Computed values

bare Ru(0001), tris(dimethylamino)silane adsorbed on a full inhibitor layer of (dimethylamino)trimethylsilane (bound by SiMe3(NMe2) → SiC5H14N* + ½ H2; 1.9 per nm²), less one molecule per cell,, 1.57 nm² cell / rev-vdW-DF2//r²SCAN+rVV10 (remark: not checked against measurements) / non-dissociative adsorption energy (negative if bound) -1.29 eV
polar orthorhombic (Pca21) Hf0.5Zr0.5O2, clamped to the polar phase's (111) plane at -1% biaxial strain, in its own lowest orientation, one quasi-random Hf16Zr16O64 cell / r²SCAN+rVV10 (remark: not checked against measurements) / ΔE relative to the polar Pca2_1 film 0.0 meV per formula unit
amorphous Si₃N₄ with 4.3 NH₂ and 4.3 NH per 100 Å² of surface, reaction [C6H5S]* + Mo(CO)6 → [C6H5S]Mo(CO)5* + CO at a full inhibitor layer of benzenethiol (bound by PhSH + NH2* → C6H5S* + NH3; 3.4 per nm²), less one molecule per cell,, 1.16 nm² supercell, gas pressure 10 Pa / transition-state theory on ωB97M-V//r²SCAN+rVV10 (remark: not checked against measurements; from a constrained structure, not a true saddle; its edge-sharing tetrahedra may be unusually reactive; one patch of a glass that a learned potential made; the slab has a lower form; with estimated vibrations) / log10 k_fwd (k_fwd in s⁻¹, adsorbed reactant) at 250 °C -9.8
GaN, complex formed by interstitial F and B replacing Ga (Fᵢ–B_Ga), most stable geometry for each charge state / HSE06 hybrid DFT (remark: not checked against measurements) / formation energy relative to the unstrained crystal at -1.5% hydrostatic volume strain, defect charge 0 11 meV / formation energy relative to the unstrained crystal at +1.5% hydrostatic volume strain, defect charge 0 -14 meV / formation energy at -2% (001) biaxial strain relative to the unstrained crystal, q = 0 187 meV / formation energy at +2% (001) biaxial strain relative to the unstrained crystal, q = 0 -235 meV / change in defect formation energy at -1% strain under uniaxial stress along [100] for charge state 0, most favorable orientation -104 meV / change in defect formation energy at +1% strain under uniaxial stress along [100] for charge state 0, most favorable orientation -110 meV
Hf₀.₅Zr₀.₅O₂ (polar orthorhombic, No. 29) doped with V on 6.25% of cation sites and N on 3.12% of anion sites, unstressed, one Hf₁₅Zr₁₅V₂O₆₂N₂ special quasi-random structure, single-domain, long axis labelled 1, positive 3 along the polarization relative to the fluorite parent phase / r2SCAN meta-GGA (remark: not checked against measurements; functionals disagree widely) / piezoelectric tensor component e33 -1.56 C/m²
arsenopyrite-type CoSb₂, r²SCAN geometry, b < a < c setting / r²SCAN + SOC (remark: its Fermi surface is small, so slight doping could change this greatly) / ratio λ/⟨σ⟩ of mean free path to direction-averaged conductivity (constant λ) 162 ×10⁻¹⁶ Ω m²
ZrCl₄ on clean Cu₂O(111), molecular adsorption, coverage 0.81 nm⁻² / r²SCAN+rVV10 (remark: not checked against measurements; partly dissociated, with a bond stretched by over 18%; the gap nearly closes, so it's sensitive to the cell and method; a bond of the surface opens) / adsorption energy (negative if bound) -3.94 eV
amorphous SiO₂ with 4.1 OH/nm², reaction O-H* + Ru(acac)2(CO)2 → O-Ru(acac)(CO)2* + Hacac (Ru(acac)2(CO)2 = bis(acetylacetonato)dicarbonylruthenium) at a full inhibitor layer of bis(dimethylamino)dimethylsilane (bound by SiMe2(NMe2)2 + H* → SiC4H12N* + C2H7N; 2.1 per nm²), 1.45 nm² supercell, gas pressure 10 Pa / transition-state theory on optB88-vdW//r²SCAN+rVV10 (remark: not checked against measurements; a structure isn't fully relaxed; from a constrained structure, not a true saddle; one patch of a glass that a learned potential made; the slab has a lower form; the top may be a constrained point on the way into the layer; with estimated vibrations) / log10 k_fwd (k_fwd in s⁻¹, adsorbed reactant) at 250 °C -11.8